1. tetragonal Ba2Ca2As2O (space group I4/mmm): DFT (PBEsol) bulk modulus K 50 GPa
2. monoclinic TaVGe2Si2 (space group C2/m): MACE-MPA-0 (machine-learned potential) bulk modulus K 159 GPa
3. tetragonal Pd2Cu2Sn (space group I4mm): HSE06 hybrid DFT bulk modulus K 126 GPa
4. FrNa2I2Br (space group Cm): PET-MAD-S 1.6 (machine-learned potential) bulk modulus K 14 GPa